DFT results

Crystal  Space group  Case  Theory  Remark  Relative energy E_rel (reference: P4/mmm ordering) [meV atom⁻¹]
Mg2CdZnO4  Cm  -  DFT-LDA  doubtful: it includes the strain energy of another functional's geometry  -38.87
ordered LiBr0.5Cl0.5  Imma, #74  -  PBEsol+D3  doubtful: it includes the strain energy of another functional's geometry  -2.741
TeSe  Cmcm, #63  -  DFT (PBEsol)  doubtful  -18.98
Pb3CdTe4  Imma, #74  -  HSEsol  doubtful: it includes the strain energy of another functional's geometry  -8.198
Li2SrTaNbO7  I4mm, #107  -  MACE-MPA-0 (machine-learned potential)  -  -0.502
Hf2TaNbC4  P4mm  -  DFT (PBEsol)  doubtful: it includes the strain energy of another functional's geometry  7.929
ordered PbS0.75Se0.25  I4/mmm, #139  -  DFT (PBEsol)  -  0.460
ordered Zr0.25Ti0.75N  Imma, #74  -  PET-OMAD-S (machine-learned potential)  -  0.289
ordered Mg0.25Cd0.25Zn0.5O  P4mm, #99  -  DFT-LDA  -  0.912
ordered PbS0.5Se0.5  R-3m, #166  -  DFT (PBEsol)  -  -9.581
CsSnI2Br  P4/mmm, #123  chemically ordered, Pmmm  DFT (PBE)  doubtful: it includes the strain energy of another functional's geometry  -0.082
CsPbBr2I  Imma, #74  chemically ordered, C2/m  PBE+D3(BJ)  doubtful: it includes the strain energy of another functional's geometry  1.222
ordered PbS0.25Se0.75  Imma, #74  -  DFT (PBE)  doubtful: it includes the strain energy of another functional's geometry  -0.767
ordered Mg0.75Zn0.25O  I4/mmm, #139  -  SevenNet-l3i5 (machine-learned potential)  -  -2.157
ordered Mg0.5Hg0.5Te  Fd-3m, #227  -  PBEsol+D3(BJ)  doubtful: it includes the strain energy of another functional's geometry  62.47
Sc2GaAlN4  P4mm  -  PET-MAD-S 1.6 (machine-learned potential)  -  -63.84